Calculated properties

Task: estimate the ωB97X-D3(BJ) result for gaseous TiCl(OH)3⁺ (doublet, cation of: chlorotrihydroxotitanium).
Answer: lowest Hirshfeld spin population on one hydroxo ligand 0.00 and highest Hirshfeld spin population on one hydroxo ligand 0.42

Q: What does ωB97X-D3(BJ) give for gaseous SnH(OH)2 (name: hydridodihydroxotin)?
A: The lowest Hirshfeld spin population on one hydroxo ligand is 0.09 and the highest Hirshfeld spin population on one hydroxo ligand is 0.11.

Q: What does ωB97X-D3(BJ) give for gaseous HfCl(OH)3⁺ (doublet, cation of: chlorotrihydroxohafnium)?
A: The lowest Hirshfeld spin population on one hydroxo ligand is 0.00 and the highest Hirshfeld spin population on one hydroxo ligand is 0.44.

Task: estimate the ωB97X-D3(BJ) result for gaseous RuO2(OH)2⁻ (doublet, anion of: dihydroxodioxoruthenium).
Answer: lowest Hirshfeld spin population on one hydroxo ligand 0.00 and highest Hirshfeld spin population on one hydroxo ligand 0.01

Task: estimate the ωB97X-D3(BJ) result for gaseous GeF(OH)3⁺ (doublet, cation of: fluorotrihydroxygermane).
Answer: lowest Hirshfeld spin population on one hydroxo ligand 0.00 and highest Hirshfeld spin population on one hydroxo ligand 0.51

Task: estimate the ωB97X-D3(BJ) result for gaseous SiCl(OH)3⁺ (doublet, cation of: chlorotrihydroxysilane).
Answer: lowest Hirshfeld spin population on one hydroxo ligand 0.00 and highest Hirshfeld spin population on one hydroxo ligand 0.38

Task: estimate the ωB97X-D3(BJ) result for gaseous InF(OH)2⁺ (doublet, cation of: fluorodihydroxoindium).
Answer: lowest Hirshfeld spin population on one hydroxo ligand 0.00 and highest Hirshfeld spin population on one hydroxo ligand 0.98

Task: estimate the ωB97X-D3(BJ) result for gaseous AlH(OH)2⁻ (doublet, anion of: hydridodihydroxoaluminium) (remark: the ion is at best metastable).
Answer: lowest Hirshfeld spin population on one hydroxo ligand 0.06 and highest Hirshfeld spin population on one hydroxo ligand 0.09

Task: estimate the ωB97X-D3(BJ) result for gaseous MoCp(OH)2 (name: (cyclopentadienyl)dihydroxomolybdenum) (remark: a ground state's spin is unsure).
Answer: lowest Hirshfeld spin population on one hydroxo ligand 0.06 and highest Hirshfeld spin population on one hydroxo ligand 0.07

Task: estimate the ωB97X-D3(BJ) result for gaseous TiF(OH)3⁺ (doublet, cation of: fluorotrihydroxotitanium).
Answer: lowest Hirshfeld spin population on one hydroxo ligand 0.03 and highest Hirshfeld spin population on one hydroxo ligand 0.95